{"formula": "ScBiSe₃", "sg": "R3m", "case": "Ti_{Sc}, x_Ti = 14.3%", "xc": "r2SCAN+D3(BJ)", "total magnetization of the cell [μB]": 1, "largest local magnetic moment (spin contribution) [μB]": 0.866}